Computed values

* Ir impurity at the bcc-Mo Σ13(510)[001] STGB, solute swapped for a Mo atom 3.0 Å from the plane of the boundary, one per 0.76 nm² of boundary area: r2SCAN (remark: this method missed its lab check) segregation energy relative to a substitutional site in bulk Mo (negative = favorable segregation) -0.35 eV
* CH4 on GaN(0001) carrying F at a 3:4 ratio to the top Ga atoms, undissociated, 0.95 molecules/nm²: rev-vdW-DF2//r2SCAN+rVV10 (remark: not checked against measurements; the slab has an unscreened polarization field; a bond of the surface opens) energy of adsorption, negative when adsorption is favorable -0.12 eV
* an extra K atom in amorphous W50Si20N30, relaxed from the largest voids, mean over sites: RPBE on r2SCAN geometries (remark: not checked against measurements; a learned potential made the glass) incorporation energy with respect to bulk K 3.17 eV
* transition state of the gas-phase ligand exchange MoO2(acac)2 + SiH2Cl2 → MoO2(acac)Cl + SiH2ClOC(CH3)(CHC(CH3)(O)), singlet path; acac: acetylacetonate: ωB97X-D3(BJ) magnitude of ν_imag 89 cm⁻¹, overall charge on the first reactant's atoms by Hirshfeld (stockholder) partitioning 0.24 e